Task: estimate the PET-OMat-S (machine-learned potential) result for L10 AuCu [P4/mmm] (+0.5% biaxial strain in the (001) plane).
Answer: lowest zone-center optical phonon frequency (negative if imaginary) 149.3 cm⁻¹

Task: estimate the LDA+SOC result for NaAlGa [P4/nmm] (on the lattice of NaAlSi).
Answer: theoretical energy band gap 0.00 eV

Task: estimate the PET-OMAD-S (machine-learned potential) result for TiAg2Al [P4mm] (remark: without LO-TO splitting).
Answer: maximum zone-center phonon frequency (no LO-TO splitting) 306 cm⁻¹

Q: What does optB88-vdW give for AgCuGa [P3m1]?
A: The enthalpy of formation is 0.05 eV/atom.